* 3C-SiC (F-43m), interstitial Ti, charge +4: DFT (PBEsol) (remark: from a small supercell, whose images affect the defect strongly) on-site force constant of Ti (in any direction) 42.5 eV/Å²
* C (Fd-3m), interstitial Ti, neutral: r2SCAN meta-GGA on-site force constant of Ti (softest direction) 54.1 eV/Å², on-site force constant of Ti (intermediate direction) 54.1 eV/Å², on-site force constant of Ti (stiffest direction) 106 eV/Å²
* BN (F-43m), Ti on B's site, charge +1: DFT (PBEsol) (remark: from a small supercell, whose images affect the defect strongly) on-site force constant of Ti (in any direction) 38.5 eV/Å²
* cubic GaAs, point defect Ti_Ga, charge state +1: HSE06 hybrid DFT (remark: from a small supercell, whose images affect the defect strongly) on-site force constant of Ti (in any direction) 12.3 eV/Å²
* wurtzite ZnO (P6_3mc, no. 186), point defect Ti_Zn, charge state +2: r2SCAN meta-GGA on-site force constant of Ti (softest direction) 30.4 eV/Å², on-site force constant of Ti (intermediate direction) 32.7 eV/Å², on-site force constant of Ti (stiffest direction) 32.7 eV/Å²
* zinc-blende AlAs, point defect Ti_Al, charge state +1: HSE06 hybrid DFT on-site force constant of Ti (in any direction) 12.4 eV/Å²
* cubic BP, point defect Ti_B, charge state +1, Ti relaxed off-center: HSE06 hybrid DFT (remark: from a small supercell, whose images affect the defect strongly) on-site force constant of Ti (softest direction) 7.2 eV/Å², on-site force constant of Ti (intermediate direction) 26.6 eV/Å², on-site force constant of Ti (stiffest direction) 26.6 eV/Å²
* rutile SnO2 (P42/mnm), Ti on Sn's site, neutral: r2SCAN meta-GGA on-site force constant of Ti (softest direction) 14.5 eV/Å², on-site force constant of Ti (intermediate direction) 16.1 eV/Å², on-site force constant of Ti (stiffest direction) 23.1 eV/Å²
* zinc-blende AlP (F-43m), Ti on Al's site, charge +1: r2SCAN meta-GGA on-site force constant of Ti (in any direction) 13.7 eV/Å²